{"formula": "bare m-HfO₂(001) surface", "case": "surface O atom (bonded to Hf, and to Cl of the adsorbate; 0.6 Å above the adsorbate-free surface's top heavy atom) beside reacted ClF3 (split into ClF (on O) and 2 × F (on Hf)), coverage 0.95 per nm²", "xc": "r2SCAN ΔSCF on r2SCAN+rVV10 geometries", "remark": "its lab check passed, but had no case like this; the surface is metastable, as it has a lower form; other products may be lower", "binding energy Eb of the oxygen 1s level with respect to the vacuum level of the surface without adsorbates (calibrated to one measured line) [eV]": 538.36, "O 1s binding energy shift relative to the substrate peak [eV]": 2.31, "O 1s CLS in the initial-state approximation, relative to the substrate peak [eV]": 1.70, "O 1s core-level shift from the substrate line (final-state part only) [eV]": 0.61}